First-principles data

rev-vdW-DF2 predicts that RhMnCl6 (space group #5) has a magnetization M of 0.50 μ_B/atom.
vdW-DF2 predicts that CuNi (space group #62) has a magnetization M of 0.01 μ_B/atom.
DFT-r2SCAN gives the (001) surface of FeZn2 (space group I41/amd) (10.9 Å film) a magnetization M of 0.87 μ_B/atom.
r2SCAN+D3(BJ) gives Sn2VS4Se2 (space group #12) a magnetization M of 0.11 μ_B/atom.
HISS gives FeCsI2Br (space group #12) (remark: doubtful: it relaxed to a cell whose proportions differ from the given one's by over 8%) a magnetization M of 0.80 μ_B/atom.
DFT-HSE06 predicts that AlCu5Co (space group #107) has a magnetization M of 0.30 μ_B/atom.
vdW-DF-C09 predicts that Co4LaCaP4 (space group #123) has a magnetization M of 0.21 μ_B/atom.
PBEsol+SOC gives NiC2N2S2 (space group #12) a magnetization M of 0.29 μ_B/atom.
BEEF-vdW predicts that the (110) surface of RhCo (space group P4mm) (7.4 Å film) has a magnetization M of 1.23 μ_B/atom.
HISS predicts that a Pt6IrFe(100) slab (space group #139) (7.7 Å film) has a magnetization M of 0.77 μ_B/atom.
DFT-HSE06 predicts that a thin (001)-oriented layer of NiPd2 (about 12 Å thick ({110} on the underlying cubic axes), with Pt for the outermost Pd) has a magnetization M of 0.67 μ_B/atom.
HISS predicts that the (001) surface of Co4Ni5 (space group I4/mmm) (3.5 Å film) (remark: doubtful: the run may have ended in a false, metastable or unconverged electronic or spin state) has a magnetization M of 1.56 μ_B/atom.
DFT (LDA) gives AuUCsSe3 (space group #63) a magnetization M of 0.33 μ_B/atom.
DFT-PBEsol gives a Nb2Cu3O8(001) slab (space group #2) (11.5 Å film) (remark: not the ground state) a magnetization M of 0.22 μ_B/atom.
DFT-PBEsol predicts that full-Heusler InCo2Fe has a magnetization M of 1.28 μ_B/atom.
DFT-r2SCAN gives the (001) surface of CrSbS3 (space group Pnma) (6.3 Å film) a magnetization M of 0.60 μ_B/atom.
HSE03 predicts that a NiSn2F6(10-10) slab (space group #147) (15.2 Å film) has a magnetization M of 0.22 μ_B/atom.
DFT-PBEsol gives a thin (001)-oriented layer of PdRh4 (about 14 Å thick ({110} on the underlying cubic axes), with Co for the outermost Rh) a magnetization M of 0.50 μ_B/atom.
DFT-PBEsol gives a NiCo2Fe3(11-20) slab (space group #156) (3.7 Å film) (remark: not the ground state) a magnetization M of 2.07 μ_B/atom.
DFT-PBEsol predicts that a Ni4CoRh4(100) slab (space group #139) (7.6 Å film) (remark: doubtful) has a magnetization M of 0.74 μ_B/atom.
HSE06+D3(BJ) predicts that Mo2W2ReS9Te (space group Cm) has a magnetization M of 0.07 μ_B/atom.
rVV10 predicts that a 2D form of MnSeF (space group #156) (3 layers) has a magnetization M of 1.33 μ_B/atom.
DFT-r2SCAN predicts that a Pt2Co(110) slab (space group #139) (9.6 Å film) has a magnetization M of 0.93 μ_B/atom.
HSE03 gives a Zn2PtCo(110) slab (space group #225) (10.4 Å film) a magnetization M of 0.43 μ_B/atom.